{"compound": "Hf(HCl)(NH2)Cl3 adsorbed on Hf/N-terminated HfN(100)", "method": "rev-vdW-DF2", "remark": "the program warned about an electronic state; some starts fell apart, so it may be short-lived", "shortest adsorbate-to-substrate Hf–N bond distance [Å]": 2.14, "shortest adsorbate-surface Hf-Hf bond length [Å]": 3.17, "shortest adsorbate-to-substrate Cl–Hf bond distance [Å]": 2.62, "shortest adsorbate-to-substrate N–Hf bond distance [Å]": 2.27, "longest Hf-Cl bond length in the adsorbate [Å]": 2.90, "Cl–H bond length in the adsorbate [Å]": 1.30}
{"compound": "HfCl4 on an AlN(0001) slab with NH2 on three out of four top Al atoms and NH3 on the others", "system": "coverage 1.00 × 10¹⁴ cm⁻², molecular state", "method": "r²SCAN+rVV10", "remark": "the slab has an unscreened polarization field", "shortest Hf(adsorbate)-N(surface) bond length [Å]": 2.29, "length of the shortest N-H···Cl H-bond, measured from the surface H atom to the acceptor [Å]": 2.18, "largest adsorption-induced change in Hf-Cl bond length [Å]": 0.208}
{"compound": "HfCl4 molecule adsorbed on an amorphous Si2N2O surface bearing 1.7 NH2, 3.4 OH and 3.4 NH per square nanometer", "system": "coverage 0.85 × 10¹⁴ cm⁻², molecular state", "method": "r²SCAN+rVV10", "remark": "one small patch, and a learned potential made the glass; the surface is metastable, as it has a lower form", "shortest Hf(adsorbate)-N(surface) bond length [Å]": 2.38, "length of the shortest O-H···Cl H-bond, measured from the surface H atom to the acceptor [Å]": 2.28, "largest adsorption-induced change in Hf-Cl bond length [Å]": 0.134}
{"compound": "Hf(OMe)4 adsorbed on bare TiN(100)", "system": "coverage 0.86 × 10¹⁴ cm⁻², molecular state", "method": "rev-vdW-DF2", "shortest Hf(adsorbate)-N(surface) bond length [Å]": 1.99}
{"compound": "Hf(NMe2)4 adsorbed on aminated monoclinic HfO2(001), with 3.8 bridging NH2 and 3.8 bridging OH per nm²", "system": "coverage 0.95 × 10¹⁴ cm⁻², molecular state", "method": "r²SCAN+rVV10", "remark": "the surface is metastable, as it has a lower form; at best metastable, as a reacted form is lower in r2SCAN+rVV10", "shortest Hf(adsorbate)-N(surface) bond length [Å]": 2.77, "shortest N(adsorbate)-Hf(surface) bond length [Å]": 2.39, "shortest Hf(adsorbate)-O(surface) bond length [Å]": 2.12, "largest adsorption-induced change in Hf-N bond length [Å]": 0.363, "largest adsorption-induced change in C-N bond length [Å]": 0.027, "largest adsorption-induced change in C-H bond length [Å]": 0.013}
{"compound": "Hf(NEtMe)4 adsorbed on Si(100)-(2×1), with one NH2 and one H on each dimer, and every NH2 on the same side of the row", "system": "coverage 0.42 per nm², intact", "method": "r²SCAN+rVV10", "shortest Hf(adsorbate)-N(surface) bond length [Å]": 2.58, "shortest hydrogen bond donated by surface N-H groups, H···N distance [Å]": 2.07, "largest adsorption-induced change in Hf-N bond length [Å]": 0.064, "largest adsorption-induced change in C-N bond length [Å]": 0.014, "largest adsorption-induced change in C-H bond length [Å]": -0.011}
{"compound": "HfBr4 on β-Si3N4(0001) with surface coverages of 6.0 NH2/nm² and 6.0 NH/nm²", "system": "coverage 0.67 × 10¹⁴ cm⁻², molecular state", "method": "r²SCAN+rVV10", "shortest Hf(adsorbate)-N(surface) bond length [Å]": 2.19, "length of the shortest N-H···Br H-bond, measured from the surface H atom to the acceptor [Å]": 2.60, "largest adsorption-induced change in Br-Hf bond length [Å]": 0.136}
{"compound": "HfCl4 adsorbed on bare cubic TaN(100), distorted", "system": "coverage 0.65 per nm², intact", "method": "rev-vdW-DF2", "remark": "the thin slab distorts; the surface is metastable, as it has a lower form", "shortest Hf(adsorbate)-N(surface) bond length [Å]": 2.07}